First-principles data

Within r²SCAN+D3(BJ)-ATM, a neutral Cu interstitial in NbVI6 (P-31m) (24-atom cell, from the pure elements) (remark: doubtful) is found to have a formation energy E_f of 0.9 eV. Within r²SCAN, Sc2AlN3 (P21/m) is found to have a shortest interatomic contact of 2.089 Å. Within r²SCAN, the (101̄0) surface of LaScPt₂Ge₂ (lanthanum scandium platinum germanide) (P3̄m1) (slab thickness = 15.1 Å) is found to have a work function φ of 4.6 eV. Ta₂NbN₃ (tantalum niobium nitride) (Amm2) was studied in r²SCAN, where its lattice parameter a equals 2.885 Å, its b equals 2.945 Å and its c-axis length equals 15.30 Å. The (110) surface of Ca2PtPd (Fm-3m) (7.3 Å film) was studied in HSEsol (remark: doubtful: it includes the strain energy of another functional's geometry), where its surface energy γ equals 0.9 J m-2. Al₄ZrSiO₁₀ (Amm2) was studied in r²SCAN, where its m_h* (harmonic average over directions) equals 1.347 m0. Within r²SCAN, intermetallic RuInPb (Imma) is found to have a DOS near E_F (about ±0.4 eV) of 0.663 states/eV per atom. Within WC, the point defect Ta_Zr in barium zirconium oxide (I4/mcm) (site fraction 1/8) (remark: doubtful) is found to have a total magnetization of the cell of 0.001 Bohr magnetons and a highest spin magnetic moment among all atomic sites of 0.000 Bohr magnetons. A 2D sheet of W₂S₃Te (C2/m) (3-layer stack) was studied in r²SCAN+SOC, where its conduction-band effective mass equals 0.54 m0. The (110) surface of PtIn5 (I4/mcm) (7.0 Å film) was studied in PET-OMat-S (machine-learned potential), where its surface energy γ equals 0.4 J m-2. Within r²SCAN+SOC, the point defect Zn_Al in intermetallic Ba₂Al (I4/mmm) (site fraction 1/9) (remark: doubtful) is found to have a substitution energy of -0.2 eV. Within HSE, the point defect V_Cd× (site 3 of 5) in Cd₅ZnSTe₅ (Pmm2) (24 atoms per supercell) is found to have an average nearest-neighbor outward relaxation at the defect site of -0.357 Å and a greatest distance moved by any host atom of 1.087 Å. The (110) surface of LuAlSi (lutetium aluminum silicide) (Cmcm) (slab thickness = 14.7 Å) was studied in r²SCAN, where its average distance from each atom to its closest neighbor equals 2.678 Å, its separation of the film's two opposite outermost atomic planes equals 13.94 Å and its shortest interatomic contact equals 2.602 Å. Within GGA-PBEsol, Mg3La3Au2In (P-62m) is found to have a K_0 of 58 GPa. The (112̄0) surface of Zn₂InSb₂ (zinc indium antimonide) (P3̄m1) (slab thickness = 6.5 Å) was studied in SevenNet-0 (machine-learned potential), where its surface energy γ equals 0.3 J m-2. Within GGA-PBEsol, the point defect In_Pb (site 2 of 2) in plumbous oxide (P2₁2₁2₁) (site fraction 1/16) (remark: doubtful) is found to have a computed largest gap near E_F of 0.466 eV. As measured, undoped PbO (phase not stated) has a band gap of 2.8 eV. Within r²SCAN+SOC, intermetallic Ir₃Cu₂(101̄1) (R3̄m) (slab thickness = 6.9 Å) is found to have a computed E_gap of 0.0 eV. Hf₃Ti₄N₇ (hafnium titanium nitride) (I4mm) was studied in rev-vdW-DF2 (remark: doubtful: it includes the strain energy of another functional's geometry), where its ΔE_f equals -1.9 eV/atom. Within r²SCAN, intermetallic VPdNi₄ (F4̄3m) (remark: doubtful: the average over energy may be far from the value at the Fermi level itself, and can even change the other way) is found to have a DOS near E_F (about ±0.4 eV) of 0.950 states/eV per atom. The point defect Hg_Au in Sr₂Pt₃AuSi₄ (strontium platinum gold silicide) (P4̄m2) (site fraction 1/4) was studied in r²SCAN+rVV10, where its DOS near E_F (about ±0.4 eV) equals 0.387 states/eV per atom. Within r²SCAN, the (10-10) surface of PtAu (P63/mmc) (7.3 Å film) is found to have a surface energy γ of 1.2 J m-2. Ge₈SSe₇ (Cm) was studied in DD-r²SCANH, where its computed largest gap near E_F equals 1.413 eV and its computed E_LUMO − E_HOMO equals 1.413 eV. Within r²SCAN, intermetallic V₅Sn(100) (Cmmm) (slab thickness = 6.5 Å) is found to have an average distance from each atom to its closest neighbor of 2.586 Å, a separation of the film's two opposite outermost atomic planes of 4.660 Å and a shortest interatomic contact of 2.527 Å. A (100)-oriented film of intermetallic AuCu₂In₄ (≈11-Å-thick layer with the outermost In substituted by Cd, indices in the ordered crystal's lattice basis) was studied in optB88-vdW, where its DOS near E_F (about ±0.2 eV) equals 0.418 states/eV per atom. A neutral Pt-on-W antisite in W2IrPt (P4/mmm) (36-atom cell, from the pure elements) was studied in r²SCAN (remark: doubtful), where its formation energy E_f equals 0.2 eV. Within GGA-PBEsol, the (11-20) surface of Cs2AgAuTe2 (P-6m2) (4.7 Å film) is found to have an E_vac − E_VBM of 3.7 eV. Within r²SCAN+rVV10, the point defect Hf_Rh× (8-fold site) in intermetallic Hf₃Rh₄In (R3̄m) (32 atoms per supercell) is found to have a DOS near E_F (about ±0.4 eV) of 0.684 states/eV per atom. Within r²SCAN, silver gallium disulfide(100) (Pmn2₁) (slab thickness = 5.8 Å) is found to have a surface energy γ of 0.3 J m-2. Vanadium replacing chromium in MgCoCrS₄ (magnesium cobalt chromium sulfide) (Imma) (site fraction 1/4) was studied in r²SCAN, where its lattice parameter a equals 7.034 Å, its b equals 7.035 Å, its c-axis length equals 10.06 Å, its mean distance between the dopant and its 6 nearest neighbours equals 2.430 Å and its ΔV/V (per-atom volumes) equals 0.317 %. intermetallic SrCu (R3̄m) was studied in r²SCAN+SOC (remark: doubtful), where its average Fermi velocity equals 4.662 10⁵ m/s. The point defect Nᵢ× in Sc₆Ga₂O (scandium gallium oxide) (Fm3̄m) (36 atoms per supercell) was studied in r²SCAN, where its DOS near E_F (about ±0.4 eV) equals 0.867 states/eV per atom. GdMnSi (gadolinium manganese silicide) (P4/nmm) was studied in HSE, where its DOS near E_F (about ±0.4 eV) equals 0.459 states/eV per atom, its spin polarization ratio near the Fermi energy equals -19.15 % and its highest spin magnetic moment among all atomic sites equals 7.333 Bohr magnetons.